{"formula": "Hf3Ir2Zn", "sg": "Cmmm", "xc": "r2SCAN meta-GGA", "imaginary part of the interband dielectric function at 3 eV": 12, "imaginary part of the interband dielectric function at 5 eV": 13}
{"formula": "Sr5Rh14B10", "sg": "Fmmm", "xc": "r2SCAN meta-GGA", "imaginary part of the interband dielectric function at 0.5 eV": 59, "imaginary part of the interband dielectric function at 0.75 eV": 39, "imaginary part of the interband dielectric function at 1 eV": 30, "imaginary part of the interband dielectric function at 1.25 eV": 25, "imaginary part of the interband dielectric function at 1.5 eV": 20, "imaginary part of the interband dielectric function at 2 eV": 17}
{"formula": "YPtZn3", "sg": "P21/m", "xc": "r2SCAN meta-GGA", "imaginary part of the interband dielectric function at 0.5 eV": 79, "imaginary part of the interband dielectric function at 0.75 eV": 52, "imaginary part of the interband dielectric function at 1 eV": 43, "imaginary part of the interband dielectric function at 1.25 eV": 34, "imaginary part of the interband dielectric function at 1.5 eV": 26, "imaginary part of the interband dielectric function at 2 eV": 22}
{"formula": "BaMg2Zn", "sg": "R3m", "xc": "r2SCAN meta-GGA", "imaginary part of the interband dielectric function at 3 eV": 7.7, "imaginary part of the interband dielectric function at 5 eV": 2.7}